O vacancy near the amorphous HfO2/amorphous SiO2 interface (model 2) (1.2 Å into the amorphous SiO2 from interface 1, total charge 0, reaction: Si-Si + a free H atom → Si• + H-Si, or a bridge of H) was studied in HISS (remark: one path at one site in one model; not checked against measurements), where its ETS − EIS equals 0.12 eV, its activation energy for the reverse reaction, Ea,r equals 0.67 eV and its reaction energy, ΔE equals -0.56 eV.

Within HISS, an O vacancy near the interface of amorphous ZrO2 on amorphous Al2O3 (0.1 Å into the amorphous Al2O3 from interface 1, total charge 0, reaction: the O vacancy + H2 → 2 H on its cations) (remark: one path at one site in one model; the start was held apart, and is no minimum; the H2 is bound to the site; a doubtful saddle; no saddle lies above both ends; not checked against measurements) is found to have an ETS − EIS of 0.00 eV.